Calculated properties

According to HSE06, substitutional nitrogen (N_O) with additional hydrogen near the a-Al<sub>2</sub>O<sub>3</sub>/a-InGaZn<sub>4</sub>O<sub>7</sub> heterointerface (0.3 Å into the a-Al<sub>2</sub>O<sub>3</sub> from interface 1) (remark: one site in one model; a metastable level; includes a wider rearrangement of the stack; this method missed its lab check) has a +3/+2 trap level above the valence band edge of amorphous InGaZn<sub>4</sub>O<sub>7</sub> of 1.19 eV.
According to a mean-field microkinetic model on rev-vdW-DF2 (worse than guessing on published processes), thermal ALD of Co on Co(0001) from Co(tmeda)Cl2, then chd (doses: 10 Pa for 2 s then 100 Pa for 10 s, with 5 s purges, chd: 1,3-cyclohexadiene, tmeda: tetramethylethylenediamine) (remark: this model missed its lab check; the model has no sink for the precursor's carbon, so any that stays limits growth; saturation is unsure, as dense layers rebuild the surface; no growth of Co, with solid C favoured; that may be false, as this functional puts deposition too far uphill) has a net Co loading per cycle at T = 100 °C of 0.00 atoms/nm², a net Co loading per cycle at T = 200 °C of 0.0055 atoms/nm², a net Co loading per cycle at T = 300 °C of 0.00 atoms/nm² and a net Co loading per cycle at T = 400 °C of 0.00 atoms/nm².
At the harmonic transition-state theory on r²SCAN+rVV10//rev-vdW-DF2 level, NiCl<sub>2</sub>(ad) → NiCl(ad) + Cl(ad) on Ni/Si-terminated NiSi(111) precovered with 2.6 × 10¹⁴ H atoms/cm² (in-plane cell area 1.16 nm²) (remark: the same calculation in rev-vdW-DF2 missed its lab check on clean surfaces' barriers; the layer rearranges into a higher form than its reference, and a lower one may exist) shows a log10 of the reverse rate constant in s⁻¹ at 300 °C, per site at unit coverages of 5.2 and a log10(reaction probability per collision from the gas) at 300 °C, site blocking by the layer ignored of 0.0.
According to HSE06, B on Al's site next to Ge on Al's site in wurtzite AlN (space group P63mc) (charge 0, spin 1/2, about C1 symmetry, nucleus: Al with 4 N at 1.88 to 1.90 Å, 6.12 Å from the atom with the most spin) (remark: this charge is never the stable one) has a ²⁷Al C<sub>Q</sub> of 2.18 MHz, a η<sub>Q</sub> of 0.55, a spin density integrated over the atom's Voronoi cell of 0.012 electrons, a s-projected spin magnetization within the atom's PAW sphere of 0.004 electrons and a spin-up minus spin-down p occupation in the atom's PAW sphere of 0.003 electrons.
At the PBEsol (partly with r²SCAN force constants) + T-matrix and Boltzmann transport level, a substitutional Pt impurity at the Ga site (PtGa) in indium gallium zinc oxide (space group R3m, #160) (ordered model, q = 0, 1 unpaired electron(s), 1×10²⁰ cm⁻³ defects, direction-averaged) (remark: the same calculation in r2SCAN missed its lab check; leaves out scattering by the defect's spin or reorientation; the real, disordered material conducts heat much less well) shows a lattice thermal conductivity (T = 300 K, boundary mean free path Λ<sub>b</sub> = 20 nm) of 4.36 W/(m·K), a lattice thermal conductivity (T = 300 K, boundary mean free path Λ<sub>b</sub> = 100 nm) of 6.61 W/(m·K) and a lattice thermal conductivity (T = 300 K, boundary mean free path Λ<sub>b</sub> = 1000 nm) of 9.97 W/(m·K).
According to r²SCAN+rVV10, the band of the umbrella of CH3 bonded to Si and W (mixed with the antisymmetric deformation of CH3 bonded to Si and W; 2 modes per cell) at the reacting site after the step SiMe3(NMe2) → SiMe3* + NMe2* on pristine W(110) slab (in-plane cell area of 1.1 nm²) (remark: such values missed their lab check in r2SCAN+rVV10; the product may have lower forms) has an intensity-weighted band center in the harmonic approximation of 1338 cm-1 and a harmonic wavenumber after deuteration (H → D) of 1006 cm-1.
At the r2SCAN level, C on As's site next to O on As's site in zinc-blende AlAs (space group F-43m) (charge 0, Cs symmetry, local vibrational mode: the 10th highest of 12 found about its light atoms, mostly of atoms other than the defect's C and O, in a phonon gap) (remark: its lab check passed, but had no case like this; further local modes may be missing) shows a harmonic wavenumber ν̃ of 256 cm-1 and a harmonic frequency with ¹³C substituted for ¹²C at the defect C atom of 255 cm-1.
According to r²SCAN+rVV10, a cluster of 2 Ti atoms on Si(111) with each top Si atom bonded to one CH<sub>3</sub> (remark: this method missed its lab check; reactions weren't searched for, so a lower one may exist) has an energy difference E(surface bonds broken) − E(lowest intact form) of -2.30 eV.
At the HSE06 level, the F-F pair (FO–FO) in alpha-aluminium oxide (space group R-3c, #167) (charge -1, spin 1/2, about C1 symmetry, nucleus: O with 4 Al at 1.84 to 2.07 Å, 2.98 Å from the atom with the most spin) (remark: this charge is never the stable one) shows an a<sub>iso</sub>(¹⁷O) of -70.7 MHz, a ¹⁷O anisotropic hfi parameter (A∥ − a)/2 of -8.66 MHz, an e²qQ/h for ¹⁷O of 3.13 MHz, a η<sub>Q</sub> of 0.44, a spin density integrated over the atom's Voronoi cell of 0.070 electrons and a s-projected spin magnetization within the atom's PAW sphere of 0.008 electrons.
According to PBE0-D3(BJ)//ωB97X-D3(BJ), the gas-phase oxidative addition Rh(Me-amd)(CO)2 + Cl2 → Rh(Me-amd)Cl2(CO)2 (Me-amd: N,N'-dimethylacetamidinate) (remark: the same calculation in ωB97M-V missed its lab check on activation energies; spin-contaminated) has an enthalpy of the singlet transition state relative to the separated reactants at 298 K of 23.6 kJ mol⁻¹.
According to rev-vdW-DF2, H_ad–Zr_Mo complex, free-standing 2H-phase MoTe<sub>2</sub> single layer (remark: the same atoms are lower as another defect; such values missed their lab check) has a donor level (+1/0) above E<sub>v</sub> of -0.18 eV, a donor ionization energy (+1/0) of 1.29 eV, a vacuum-aligned ε(+1/0) of -5.26 eV, an acceptor ionization energy (0/-1) of 0.39 eV, an acceptor level (0/-1) below E<sub>c</sub> of 0.71 eV and a vacuum-aligned ε(0/-1) of -4.69 eV.
According to B3LYP-D4/C-PCM, the second transition state in the aqueous cleavage of the In-P bond of In(OH)2(H2O)-PH2 (a cluster model of InP) by water (1 further explicit water, in pure water, hydrolysis; at this point: In-P breaks) has an In–P distance to the leaving group of 3.249 Å and a magnitude of the imaginary wavenumber of 40 cm-1.
At the PBEsol on HSE06 geometries level, a substitutional Cu impurity at the Hf site (CuHf) in hafnon (hafnium orthosilicate) (charge -2, spin 1/2, about C2v symmetry, nucleus: Si with 4 O at 1.61 to 1.64 Å, 3.58 Å from the atom with the most spin, mean of 2 alike) (remark: the isotropic part lacks core polarization) shows a ²⁹Si isotropic hf coupling (A<sub>xx</sub> + A<sub>yy</sub> + A<sub>zz</sub>)/3 of -8.01 MHz and a b(²⁹Si) (A∥ = a + 2b) of -1.21 MHz.
According to optB88-vdW//rev-vdW-DF2, the reaction BHOC(CF3)(CHC(CF3)(O))* → BOC(CF3)(CHC(CF3)(O))* + H* on Ir(100) (remark: the same calculation in rev-vdW-DF2 missed its lab check; the saddle is mainly another motion than the bond's breaking) has an activation energy from the adsorbed reactant of 0.20 eV.
At the HSE06 on r²SCAN geometries level, barium titanium oxide (space group P4mm, #99) (tetragonal perovskite phase, [100] shear on (011), remaining stresses relaxed to zero) (remark: the same calculation in r2SCAN missed its lab check; in r2SCAN the structure is unstable, or nearly so, even before it's strained; earlier instabilities weren't tested) shows an ideal shear strength τ<sub>max</sub> (estimated at the strain where the r2SCAN stress peaks) of 11.8 GPa.
According to PBEsol, the band of the O-H stretch of OH bonded to Hf (one mode per cell) at the reacting site before the step O-H* + SiCl4 → O-SiCl3* + HCl on hydroxylated (-111)-oriented monoclinic HfO<sub>2</sub> surface with 2.3 × 10¹⁴ terminal and 2.3 × 10¹⁴ bridging OH per cm² (in-plane cell area of 1.3 nm²) (remark: not checked against measurements; rough, from few k-points) has an absolute IR intensity A per cell (E ∥ surface, both directions summed) of 9.9 km/mol.
According to r²SCAN on HSE06 geometries, the C-Ge pair (CSi–GeSi) in beta-silicon nitride (charge -1, spin 1/2, about C1 symmetry, nucleus: Si with 4 N at 1.73 to 1.75 Å, 2.71 Å from the atom with the most spin) (remark: the isotropic part lacks core polarization) has a ²⁹Si isotropic hf coupling (A<sub>xx</sub> + A<sub>yy</sub> + A<sub>zz</sub>)/3 of -23.4 MHz and a b(²⁹Si) (A∥ = a + 2b) of -2.28 MHz.
According to r2SCAN, rs-GaN doped with 18.8 cat.% Mg and compensated by V_N on 6.25% of the N sites (zero pressure, one Ga<sub>39</sub>Mg<sub>9</sub>N<sub>45</sub> SQS) (remark: not checked against measurements) has a lattice parameter a of 4.267 Å.
At the r2SCAN level, a free-standing [0001] NW (diameter 0.79 nm) of ditantalum nitride (space group P-3m1, #164) (18 atoms/cell, cell formula Ta<sub>12</sub>N<sub>6</sub>, 300 K, I ∥ wire axis) (remark: not checked against measurements; magnetic here, unlike the bulk, perhaps spuriously; very sensitive to the Fermi level) shows a ballistic conductance of 0.619 G₀, a ballistic conductance per unit cross-sectional area of 0.0977 ×10¹⁵ S/m², a ratio of ballistic conductance per cross-sectional area to that of the bulk of 0.106, a conductivity ratio σ/σ<sub>bulk</sub> assuming equal, constant relaxation times of 0.0151 and a percentage of ballistic conductance carried by majority-spin electrons of 52 %.
According to r2SCAN, Gd-substituted Pbca HfO<sub>2</sub> (antipolar orthorhombic), Gd/(all cations) = 12.5%, compensating O vacancy site fraction = 3.12% (epitaxially strained to the (111) plane of the polar phase at 0% biaxial strain, in its own lowest-energy orientation, single Hf<sub>28</sub>Gd<sub>4</sub>O<sub>62</sub> SQS) (remark: not checked against measurements) has a relative energy with respect to the ferroelectric Pca2_1 film of -3.4 meV per formula unit.
At the HSE06 level, a near-interface V_O–N defect in the a-Al<sub>2</sub>O<sub>3</sub>/β-Ga<sub>2</sub>O<sub>3</sub>(-201) stack (0.7 Å into the a-Al<sub>2</sub>O<sub>3</sub> from interface 2) (remark: one site in one model) shows a total spin magnetisation in charge state +2 of 1 Bohr magnetons, a distance from the N atom to its nearest bonded neighbor, O, in the +2 charge state of 1.383 Å, an IAO charge of the N atom, charge state +2 of -0.32 e and a largest atomic Hirshfeld spin population, on N, charge state +2 of 0.61 Bohr magnetons.
At the HSE06 on r²SCAN+rVV10 geometries level, layered hexagonal (held flat) GaN with Ca on 16.7% of the cation sites and Si on 16.7% of the cation sites (clamped to the wurtzite phase's (0001) plane at 0% biaxial strain, one quasi-random Ga32Ca8Si8N48 cell) (remark: not checked against measurements) shows a valence-band edge referenced to that of the wurtzite film, with anion-site alignment of 0.05 eV and a lowest unoccupied level with respect to that of the wurtzite film, using the anions for alignment of -0.35 eV.
At the r²SCAN+rVV10 level, the reaction Ge-S + H2S → Ge-SH + H-S of one molecule with one Ge-S bond in a-GeS<sub>2</sub> (single typical site: bond length 2.26 Å, Ge under attack with 4 S neighbors, departing S with 2 Ge neighbors and a bond angle of 82°) (remark: a learned potential made the glass) shows a zero-point contribution to the precursor-state energy (referenced to the gas-phase molecule and pristine glass) of 0.09 eV, a zero-point energy (ZPE) contribution to the transition state energy, referenced to the isolated molecule and the empty glass of 0.04 eV and a ΔZPE of reaction (vs. free molecule + bare glass) of 0.08 eV.
According to HSE06, V_Al near the interfaces of SiO<sub>2</sub> on polar-terminated Al<sub>0.25</sub>Ga<sub>0.75</sub>N (Al<sub>0.25</sub>Ga<sub>0.75</sub>N side of interface 2, the N-face (000-1) of Al<sub>0.25</sub>Ga<sub>0.75</sub>N facing SiO<sub>2</sub>, 1.4 Å in, 4 N neighbours) (remark: one site in one model) has a total spin magnetisation in charge state -1 of 2 Bohr magnetons, a d(N–N), shortest across the vacancy in the -1 charge state of 3.51 Å and a largest atomic Hirshfeld spin population, on N, charge state -1 of 0.77 Bohr magnetons.
At the r²SCAN+rVV10 level, the band of the bend of CH bonded to two C and Ru (the 7th highest in wavenumber of 8 such; one mode per cell) at the reacting site after the step Ru(chd)(CO)3 → Ru(chd)(CO)2* + CO (chd = 1,3-cyclohexadiene) on Q³ α-cristobalite SiO<sub>2</sub>(101) surface (4.9 SiOH nm⁻²) (in-plane cell area of 1.6 nm²) (remark: such values missed their lab check in r2SCAN+rVV10; the product may have lower forms) shows a band position (harmonic approximation) of 926 cm-1.
According to r2SCAN, Ti_Al at the Σ5 (210)[001] STGB of CsCl-type RuAl (solute coverage of one atom per 1.19 nm²) (remark: not checked against measurements) has an E<sub>seg</sub>,min (from a substitutional site in bulk RuAl, negative if bound) of 0.00 eV.
According to HSE06, Mn on Ga's site next to a vacancy of Ga in wurtzite GaN (space group P63mc) (charge -3, spin 2, about Cs symmetry, nucleus: Mn with 4 N at 1.83 to 2.07 Å, part of the defect and with the most spin) (remark: not checked against measurements; may be spin-contaminated) has an e²Qq/h (⁵⁵Mn) of -30.3 MHz and a η<sub>Q</sub> of 0.19.
At the DD-PBE0 on r²SCAN geometries level, Ir_i in a-SiCN:H ([H] = 21 at.%) (q = 0, mean over supercells) (remark: not checked against measurements; the glass is a bond-switching model; charge or spin leaves the guest in some cells; the guest binds to a flaw of the glass in some cells; the glass settles at the lowest site, which raises the barrier; a lower path may be missing) shows an effective migration barrier over 10 Å, measured from the lowest site of 5.15 eV.
At the PBEsol ΔSCF on r²SCAN+rVV10 geometries level, a C atom (bonded to 3 H and Si; one of 3 alike) of intact adsorbed trimethyl(pyrrolidino)silane on pristine copper (111) substrate (surface coverage 0.67 nm⁻²) (remark: not checked against measurements) shows a core-level C 1s binding-energy shift (relative to C bonded to 3 H and Si in gaseous SiMe3(NC4H8), after adding the adsorbate-free surface's work function) of -0.80 eV.
At the B2GP-PLYP-D3(BJ)//ωB97X-D3(BJ) level, the gas-phase dissociative ionization e⁻ + SbCl3(NHMe2) → SbCl2(NHMe2) + Cl⁺ + 2 e⁻ (remark: not checked against measurements) shows a minimum energy thermochemically required for the reaction at 0 K of 16.36 eV.
At the r²SCAN on HSE06 geometries level, the Ca-Si pair (CaZr–SiZr) in m-zirconium oxide (charge -1, spin 1/2, about C1 symmetry, nucleus: O with 1 O at 2.13 Å and 3 Zr at 2.18 to 2.26 Å, with the most spin) (remark: this charge is never the stable one; in a test radical the isotropic part was over 25% off the all-electron value) shows an a<sub>iso</sub>(¹⁷O) of -105 MHz and a ¹⁷O anisotropic hfi parameter (A∥ − a)/2 of -98.0 MHz.
At the HSE06-D3//r²SCAN+rVV10 level, SiHCl3 adsorbed on fluorinated bixbyite Y2O3(111), with 3.1 bridging F per nm² (coverage 0.52 per nm², reacted: split into SiHCl2 (on O and Y) and Cl (on Y), 1 Si-Cl bond opened) (remark: not checked against measurements; other products may be lower) shows a ΔE<sub>ads</sub>, reactive, from the gas phase (exothermic < 0) of -3.42 eV.